DFT results

r2SCAN, of the electrons alone, at long wavelengths run on BaAc2Te4 (I-42d) finished: birefringence magnitude = 0.033, optical refractive index = 2.848
r2SCAN, of the electrons alone run on B2 Hg1 O6 Ti1 (R-3) finished: birefringence magnitude = 0.159, optical refractive index = 2.206
r2SCAN, of the electrons alone run on SiOS (Cmc21) finished: birefringence magnitude = 0.368, optical refractive index = 1.852
r2SCAN, of the electrons alone, at long wavelengths run on Bi2 Ge1 Te4 (R-3m) finished: birefringence magnitude = 1.071, optical refractive index = 5.428
HSE06, of the electrons alone, at long wavelengths run on LuNbO4 (I41/amd) finished: birefringence magnitude = 0.125, optical refractive index = 1.909
HSE06, of the electrons alone, at long wavelengths run on 2H-YCuO2 finished: birefringence magnitude = 0.133, optical refractive index = 2.019
HSE06, of the electrons alone, at long wavelengths run on vacancy-ordered double perovskite Cs2GeCl6 (Fm-3m) finished: birefringence magnitude = 0.000, optical refractive index = 1.610 [measured: refractive index 1.68 (I1_1, at 589 nm)]
r2SCAN, of the electrons alone, at long wavelengths run on LiSnN (P63mc) finished: birefringence magnitude = 0.667, optical refractive index = 2.924
HSE06, of the electrons alone, at long wavelengths run on FeOCl-type ScOCl (Pmmn) finished: birefringence magnitude = 0.219, optical refractive index = 1.710
r2SCAN, of the electrons alone, at long wavelengths run on Cs1 Hg1 S3 Sc1 (Cmcm) finished: birefringence magnitude = 0.525, optical refractive index = 2.347
r2SCAN, of the electrons alone, at long wavelengths run on Al1 O4 V1 (P2/c) finished: birefringence magnitude = 0.326, optical refractive index = 2.505
r2SCAN, of the electrons alone, at long wavelengths run on ordered AgTe0.5S1.5 (Cc) finished: birefringence magnitude = 0.206, optical refractive index = 2.992
r2SCAN, of the electrons alone, at long wavelengths run on Br6 K1 V1 (C2/c) finished: birefringence magnitude = 0.672, optical refractive index = 3.269
r2SCAN, of the electrons alone, at long wavelengths run on CsC2O2 (C2/m) finished: birefringence magnitude = 0.294, optical refractive index = 1.665
r2SCAN, of the electrons alone, at long wavelengths run on B1 Na1 O7 P2 (Aem2) finished: birefringence magnitude = 0.022, optical refractive index = 1.444
r2SCAN, of the electrons alone, at long wavelengths run on Pb1 Te2 Zn1 (P3m1) finished: birefringence magnitude = 0.087, optical refractive index = 3.346
r2SCAN, of the electrons alone, at long wavelengths run on O2 Te1 (P21/c) finished: birefringence magnitude = 0.213, optical refractive index = 2.192 [measured: O2 Te1 (P41212): refractive index 2.35; O2 Te1 (tellurite, Pbca): size of the birefringence 0.35 (single crystal, at 671 nm)]
r2SCAN, of the electrons alone, at long wavelengths run on Y2AsO4(N3) (C2) finished: birefringence magnitude = 0.205, optical refractive index = 1.891
r2SCAN, of the electrons alone, at long wavelengths run on cubic CsSnBr3 (Pm-3m) finished: birefringence magnitude = 0.000, optical refractive index = 2.612
r2SCAN, of the electrons alone, at long wavelengths run on galena (PbS) finished: birefringence magnitude = 0.000, optical refractive index = 3.789 [measured: refractive index 3.91 (average index)]
r2SCAN, of the electrons alone, at long wavelengths run on Ag1 Cu1 Lu2 Te4 (P2/m) finished: birefringence magnitude = 0.105, optical refractive index = 3.139
r2SCAN, of the electrons alone, at long wavelengths run on CsBi2ClF6 (C2/m) finished: birefringence magnitude = 0.113, optical refractive index = 1.775
r2SCAN, of the electrons alone run on Bi2 Br1 S4 Y1 (C2/m) finished: birefringence magnitude = 0.262, optical refractive index = 2.922
r2SCAN, of the electrons alone, at long wavelengths run on matlockite PbClF finished: birefringence magnitude = 0.123, optical refractive index = 2.083 [measured: refractive index 2.1 (matlockite, at 589 nm)]